First-principles data

crystal & space group & case & theory & distance from the W atom to its nearest neighbour, P (charge +3) [Å] & distance from the W atom to its nearest neighbour, P (charge +2) [Å] & distance from the W atom to its nearest neighbour, P (charge +1) [Å] \\
\hline
zinc-blende InP & F-43m & interstitial W & hybrid DFT (HSE06) & 2.42 & 2.47 & 2.34 \\